First-principles data

Q: What does rev-vdW-DF2 give for an adlayer of NH on Si-terminated Mo3Si(110) (1.35 nm² cell) (remark: not checked against measurements; the surface itself rearranges)?
A: The mean formation energy per adsorbate (11.8 per nm², against NH3(g) and H2(g)) is -0.33 eV, the mean formation energy per adsorbate (13.3 per nm², against NH3(g) and H2(g)) is -0.24 eV, the mean formation energy per adsorbate (14.0 per nm², against NH3(g) and H2(g)) is -0.21 eV, the mean formation energy per adsorbate (14.8 per nm², against NH3(g) and H2(g)) is -0.19 eV, the mean formation energy per adsorbate (15.5 per nm², against NH3(g) and H2(g)) is -0.15 eV and the mean formation energy per adsorbate (16.3 per nm², against NH3(g) and H2(g)) is -0.05 eV.

Q: What does rev-vdW-DF2 give for the reaction cyclo[CH2CH2CH2CHCH]* → cyclo[CH2CH2CHCHCH]* + H* on Ir(111) (remark: this method missed its lab check)?
A: The activation barrier from the adsorbed reactant is 0.52 eV and the energy of the transition state relative to the gas-phase reactant is -1.03 eV.

Task: estimate the r2SCAN-D4/SMD//B3LYP-D4 with 12 explicit outer waters result for the aqueous equilibrium C4H16N3³⁺ ⇌ C4H15N3²⁺ + H⁺ (ligand, in any protonation state: diethylenetriamine) (remark: the method's mean absolute error on like measurements is 2.0 log units).
Answer: pKa at 25 °C 3.9

Task: estimate the ωB97M(2)//PBE0-D3(BJ) result for the gas-phase reaction GeCl3(NMe2) → GeHCl3 + MeN=CH2 (remark: not checked against measurements).
Answer: activation enthalpy at 298 K (one step) 313.8 kJ/mol

Q: What does PBEsol ΔSCF on r2SCAN+rVV10 geometries give for an S atom (in C2H5S; bonded to C, and to 3 Mo of the surface) of the adsorbed product of the step EtSH → SEt* + H* (EtSH dissociates at a bond to H) on uncovered (110) face of molybdenum (surface coverage 0.89 nm⁻²) (remark: not checked against measurements; the product may have lower forms)?
A: The core-level S 2p3/2 binding-energy shift (relative to S bonded to H and C in gaseous EtSH, after adding the adsorbate-free surface's work function) is -1.62 eV.

Task: estimate the r2SCAN with semicore states result for an In atom (bonded to 6 O at 2.08 to 2.56 Å) in amorphous In-Ga-Zn-O (In:Ga:Zn = 3:1:2) (no defects, quench #4) (remark: such values missed their lab check, which had only other elements; a learned potential made the glass).
Answer: quadrupole coupling C_Q of ¹¹⁵In -208 MHz

Task: estimate the HSE06-D3//r2SCAN+rVV10 result for HF on clean Si(100)-p(2×2) with buckled dimers (adsorbed without dissociation, 0.85/nm²) (remark: the same calculation in r2SCAN+rVV10 missed its lab check; at best metastable, as a reacted form is lower in r2SCAN+rVV10).
Answer: adsorption energy (negative if bound) -0.28 eV

Q: What does HSE06 hybrid DFT give for the nitrogen-magnesium pair (N(O)–Mg(Hf)) in HfZrO₄ (Pc) (ordered phase of the alloy, minimum-energy defect configuration at each q) (remark: not checked against measurements)?
A: The transition level above valence band (+3/+2) is 1.35 eV, the pressure coefficient of the transition level's height above the valence band (+3/+2) is -24 meV/GPa and the pressure coefficient of the transition level's depth below the conduction band (+3/+2) is 34 meV/GPa.